2H-MoSe2 in P63/mmc, Rh on Mo's site / r2SCAN+rVV10 / rhodium Bader net charge at a total defect charge of 0: 0.18 e / rhodium Bader net charge at a total defect charge of -1: 0.11 e